First-principles data

MgZn₅S₆ (Cm, #8), at 8 GPa | PBE | unit-cell parameter a: 13.92 Å | lattice parameter b: 3.749 Å | c: 8.954 Å | theoretical density: 4.013 g/cm³ | avg. NN distance rNN: 2.289 Å | d_min(Mg–first shell): 2.347 Å
MoWS3Se (Pm) | r2SCAN+rVV10 | unit-cell parameter a: 5.550 Å | lattice parameter b: 3.205 Å | c: 6.580 Å | theoretical density: 6.723 g/cm³ | avg. NN distance rNN: 2.424 Å | β (conventional cell): 106.2 degrees
Nb4CN3 (Pmm2) | PBE | unit-cell parameter a: 2.986 Å | lattice parameter b: 5.739 Å | c: 5.162 Å | theoretical density: 7.988 g/cm³ | avg. NN distance rNN: 2.232 Å | d_min(Nb–first shell): 2.226 Å
Ta₃NbO₁₀ (Pmm2, #25) | r2SCAN | unit-cell parameter a: 3.832 Å | lattice parameter b: 7.340 Å | c: 6.202 Å | theoretical density: 7.575 g/cm³ | avg. NN distance rNN: 1.930 Å | d_min(Ta–first shell): 1.918 Å